Compound	Case	Theory	Remark	E_seg,min (from a bulk Mo substitutional site, negative if bound) [eV]
S at the Σ17 (530)/[001] STGB of body-centered cubic Mo	one impurity atom per 0.87 nm²	DFT (PBEsol)	the same calculation in r2SCAN missed its lab check	-2.20